First-principles data

Y5BSe4 in I4/m by LDA → density of states within about 0.4 eV of the Fermi level 0.345 states/eV per atom
Zr6N2O in Pnnm, (001) surface, 4.9 Å film by PBEsol → surface energy 2.29 J/m2
Cd2GeSiP4 in I-4, Bi substituting for Cd (site 2 of 2), 1 in 10 by PBEsol → substitution energy 2.09 eV
VTa2NbC4 in I-4m2, #119, neutral missing C atom (Va_C) (next to 1 Nb, 3 Ta and 2 V), 32 atoms/cell by v2-sregTM → density of states within about 0.4 eV of the Fermi level 0.439 states/eV per atom
C11b Cr2Al in I4/mmm, Re substituting for Cr, 1 in 18 by r2SCAN-L → density of states within about 0.4 eV of the Fermi level 0.748 states/eV per atom
Ca2MgAu3Al4 in C222, #21, Pb replacing Al (PbAl) (site 1 of 3), 1 of 12 replaced by r2SCAN → substitution energy 1.21 eV
Sr4S3 in R-3m, (10-11) surface, 3.6 Å film by r2SCAN → work function 2.67 eV
TiS2I2 in C2/m, #12, freestanding sheet, 2 layers thick by rVV10 → cleavage energy 0.29 J/m2